Simulation summary

Zn2Si (Fm-3m), -1% biaxial strain in the (001) plane / PET-MAD-S 1.6 (machine-learned potential) / energy relative to the unstrained cell: 0.908 meV/atom / mean in-plane stress, positive in tension: -0.841 GPa
theta-manganese mononitride, +0.8% equibiaxial strain in (001) / PBEsol+DMFT / theoretical band gap: 0.00 eV
hexagonal C2SiZr (P63mc) / HSE / theoretical smallest direct gap: 1.354 eV
Sr4IrRu (P4/mmm) / HSE / theoretical band gap: 0.00 eV
Ba2ZnCd (P4/mmm) / GGA-PBEsol / formation energy: -0.21 eV/atom
Ti2CuGe (P4/mmm) / MACE-MPA-0 (machine-learned potential) / formation energy: -0.37 eV/atom
CaMgIn2I6 (Pm) / MVS / hole mass (harmonic mean over directions): 0.740 m_e
Zr5Mo (C2/m), +2.4% biaxial strain in the (001) plane / HSE / density of states within about 0.2 eV of the Fermi level: 0.975 states/eV per atom / energy relative to the unstrained cell: 13.67 meV/atom / mean in-plane stress, positive in tension: 4.045 GPa
orthorhombic PdV5 (Cmmm) / MEAM (force field) (remark: doubtful: it relaxed to a cell whose proportions differ from the given one's by over 8%) / volume: 14.1 Å³/atom
trigonal Ag2F6Zr (P-31m) / r²SCAN / lowest optical phonon at the zone centre (negative if imaginary): 25.80 cm⁻¹ / mean electronic relative permittivity: 2.630 / long-wavelength refractive index (mean over directions): 1.622 / birefringence (extraordinary less ordinary index): -0.001
hexagonal N2OSnV4 (P-6m2) / HSE / density of states within about 0.2 eV of the Fermi level: 0.546 states/eV per atom
triclinic Br2Cl4Li2Re (P-1) / PBEsol+SOC (remark: not the ground state) / net magnetic moment: 0.32 μB/atom
tetragonal magnesium boronitride (Mg3BN3) (P4/mmm), +1.5% equibiaxial strain in (001) / TPSS / energy relative to the unstrained cell: 3.835 meV/atom / mean in-plane stress, positive in tension: 3.787 GPa
B20 AlPt (P213) / MEAM (force field) (remark: without LO-TO splitting) / highest zone-center phonon frequency: 428 cm-1
TaMoRu4Rh2 (P4/mmm) / GGA-PBEsol (remark: without LO-TO splitting) / highest zone-center phonon frequency: 230 cm-1
orthorhombic AlGa3NP2Sb (Pmm2) / HSE / density of states within about 0.4 eV of the Fermi level: 0.052 states/eV per atom / shear modulus (Hill average): 53.12 GPa / Young's modulus (Hill average): 132.7 GPa / highest zone-centre vibration of the computed cell: 543.5 cm⁻¹ / energy of mixing from Ga3AlSb3N and Ga3AlP3N in the Pmm2 structure: 12.69 meV/atom / Poisson's ratio (Hill average): 0.249
rocksalt barium monotelluride (Fm-3m) / r²SCAN / longitudinal speed of sound in a polycrystal: 3.309 km/s / transverse speed of sound in a polycrystal: 1.897 km/s / elastic Debye temperature: 177.7 K
Zn2SnGeAs4 (I-4) / r²SCAN+D3(BJ) / theoretical band gap: 0.48 eV
orthorhombic CdCu2GeS2Se2 (Fmm2) / GGA-PBEsol / shear modulus (Hill average): 26.48 GPa / Young's modulus (Hill average): 70.82 GPa / Poisson's ratio (Hill average): 0.337 / longitudinal speed of sound in a polycrystal: 4.511 km/s / transverse speed of sound in a polycrystal: 2.235 km/s
tetragonal BeBi4Ge2Zn (I-4) / SevenNet-l3i5 (machine-learned potential) (remark: without LO-TO splitting) / highest zone-center phonon frequency: 335 cm-1
tetragonal N2OTi2 (I4/mmm), same cell size and shape as Zr2N2O / r²SCAN (remark: doubtful) / lowest optical phonon at the zone centre (negative if imaginary): -199.9 cm⁻¹
tetragonal NiPd4 (I4/mmm) / MEAM (force field) / elastic constant C44: 76.79 GPa / Poisson's ratio (Hill average): 0.368 / longitudinal speed of sound in a polycrystal: 4.826 km/s / transverse speed of sound in a polycrystal: 2.205 km/s / elastic Debye temperature: 306.5 K
tetragonal MgSSe2Zn2 (I-4m2) / GGA-PBEsol (remark: without LO-TO splitting) / highest zone-center phonon frequency: 339 cm-1
CaSiN2 (I-42d) / GGA-PBEsol / bulk modulus: 143 GPa